First-principles data

According to PBEsol, a neutral vacancy on the oxygen sublattice (site 1 of 3) in LiCr3O8 (space group No. 58) (supercell of 48 atoms) (remark: not the ground state) has a M_tot per cell of 13.99 μ_B and a largest local spin magnetic moment μ_spin of 2.074 μ_B. At the r2SCAN+D4 level, neutral lithium on the copper site in lithium cuprate (Li2CuO2) (space group No. 71) (supercell of 25 atoms) shows a M_tot per cell of 3 μ_B and a largest local spin magnetic moment μ_spin of 0.538 μ_B.